First-principles data

## monoclinic HfO2 (P21/c), clamped to the polar phase's (001) plane at +3% biaxial strain, in its own lowest orientation
RPA@r2SCAN on r2SCAN+rVV10 geometries results
remark: not checked against measurements
energy relative to the polar orthorhombic Pca2_1 film: -116.6 meV per formula unit